{"formula": "ZnO (wurtzite), Ca content 25% of cation sites", "case": "(0001) film at +1% biaxial strain, one quasi-random Zn36Ca12O48 cell, uniform polarization reversal through the layered hexagonal structure", "xc": "LDA", "remark": "not checked against measurements", "energy barrier to polarisation reversal, ΔE_b [meV per formula unit]": 134.9, "ΔE(reversed − initial), same dopant site occupancy [meV per formula unit]": 4.8, "switched charge density along c divided by two (P_s) [μC cm⁻²]": 67.7}
{"formula": "polar orthorhombic (Pca21) ZrO2 with Be on 3.12% of the cation sites and compensating vacancies on 1.56% of the O sites", "case": "(001) film at 0% biaxial strain, one quasi-random Zr31BeO63 cell, uniform polarization reversal with oxygen crossing the cation planes, through Pbcm", "xc": "LDA", "remark": "not checked against measurements", "energy barrier to polarisation reversal, ΔE_b [meV per formula unit]": 134.1, "ΔE(reversed − initial), same dopant site occupancy [meV per formula unit]": 11.3, "switched charge density along c divided by two (P_s) [μC cm⁻²]": 71.2}
{"formula": "Y-doped ferroelectric HfO2 (Pca21, 12.5% cation substitution, 3.12% of O sites vacant for charge compensation) with dopants filling adjacent (001) cation planes one after another", "case": "stress-free, Hf28Y4O62 cell, lowest unconstrained path found for polarization reversal in 32 formula units", "xc": "r2SCAN", "remark": "not checked against measurements; a more distorted form of the stress-free polar phase is lower", "energy barrier to polarisation reversal, ΔE_b [meV per formula unit]": 21.1}
{"formula": "polar orthorhombic (Pca21) Hf0.5Zr0.5O2 with Al on 3.12% of the cation sites and P on 3.12% of the cation sites", "case": "stress-free, one quasi-random Hf15Zr15AlPO64 cell, uniform polarization reversal through the tetragonal structure", "xc": "LDA", "remark": "not checked against measurements; the tetragonal structure is distorted", "energy barrier to polarisation reversal, ΔE_b [meV per formula unit]": 41.8, "ΔE(reversed − initial), same dopant site occupancy [meV per formula unit]": 15.5, "switched charge density along c divided by two (P_s) [μC cm⁻²]": 48.5}